Computed values

Nb5MoSn2 (space group P-4m2)
functional: BEEF-vdW
energy of formation: -0.15 eV/atom

TiNbVSn (space group F-43m, no. 216)
functional: SevenNet-l3i5 (machine-learned potential)
energy of formation: -0.08 eV/atom

GeBiGaTe4 (space group R3m)
functional: rev-vdW-DF2
energy of formation: -0.15 eV/atom

Mn2FePtNi2 (space group P4mm)
functional: r2SCAN
energy of formation: -0.30 eV/atom

TiBi2 (space group I4/mcm, no. 140)
functional: HSE06
remark: doubtful: it includes the strain energy of another functional's geometry
energy of formation: -0.19 eV/atom

BaAl2Te4 (space group P4/nbm)
functional: r2SCAN
energy of formation: -1.09 eV/atom

Mo3Se2S2Te2 (space group Cm, no. 8)
functional: LDA
energy of formation: -0.66 eV/atom

CdInGaSiAs4 (space group I-4)
functional: vdW-DF3-opt2
energy of formation: -0.16 eV/atom

Zr3Ta3Ir2 (space group R32)
functional: LDA
remark: doubtful: it includes the strain energy of another functional's geometry
energy of formation: -0.40 eV/atom

Mn3CrFe3Co4Si5 (space group R3m, no. 160)
functional: r2SCAN
remark: doubtful
energy of formation: -0.33 eV/atom

MnAu6Cd2 (space group C2/m, no. 12)
functional: PBEsol
remark: not the ground state
energy of formation: -0.11 eV/atom

HfSn2SiO8 (space group Immm, no. 71)
functional: r2SCAN
energy of formation: -2.54 eV/atom